Computed values

1. Fe2GaMn(010) surface (space group Immm), 4.0 Å slab: HISS (remark: doubtful: it includes the strain energy of another functional's geometry) surface energy 1.2 J/m2
2. Ga2MgPd4Sc (space group R-3m), neutral point defect V_Sc, 32-atom simulation cell, with respect to the elemental phases: HSE06 hybrid DFT (remark: doubtful: it includes the strain energy of another functional's geometry) formation energy 2.8 eV
3. Nb5Ru (space group P4/mmm): DFT (PBEsol) calculated band gap 0.0 eV
4. Ge2La2Pd(010) surface (space group C2/m), 8.8 Å slab: r2SCAN meta-GGA surface energy 1.2 J/m2
5. Co4Cu3Ni3 (space group P3m1), point defect Al_Co (site 3 of 4), with 8.33% aluminum: v2-sregTM density of states within about 0.4 eV of the Fermi level 0.929 states/eV per atom, spin polarisation near the Fermi level -59.78 %, net spin moment of the cell 22.31 μB, largest spin moment on one atom 1.730 μB
6. ordered Y2PTe0.25Se0.75 (space group Imm2): r2SCAN meta-GGA formation energy -2.0 eV/atom
7. BiSbSeTe2, neutral Sb vacancy (site 3 of 3) in a sheet, 30-atom cell: r2SCAN+D3(BJ) (remark: doubtful: the cell, or its vacuum, may be too small for this result) work function 5.3 eV
8. ScVO4 (space group C2/c), Ir substituting for V, 1 in 4: r2SCAN meta-GGA (remark: doubtful) substitution energy 7.7 eV